Calculations on PbTmInBr₆ (P3̄1c) with r2SCAN+rVV10 yield a conduction-band effective mass of 1.10 m0. With r2SCAN, we obtain for Sc(SO₄)(OH) (C2/c) a conduction-band effective mass of 2.60 m0.